According to LDA, SrTiO3 perovskite (1 In replacing Ti, 1 H interstitial, 4-f.u. cell) (minimum-energy configuration among those sampled, fully optimized, P1 symmetry, a ≤ b ≤ c in pseudocubic notation) (remark: the same calculation in r2SCAN+rVV10 missed its lab check; the cell is polar, so this may be a frozen ferroelectric's response; omits the quantum motion that keeps real SrTiO3 non-polar) has a soft-mode share of the ionic permittivity along c of 0.34.
At the r2SCAN+rVV10 level, a perovskite SrTiO3/CaHfO3 (111) superlattice (2/2 SL, zero-stress cell, space group 146 (R3), pseudocubic frame, a ≤ b ≤ c) (remark: this method missed its lab check; the cell is polar, so this may be a frozen ferroelectric's response; omits the quantum motion that keeps real SrTiO3 non-polar) shows a soft-mode share of the ionic permittivity along c of 0.14.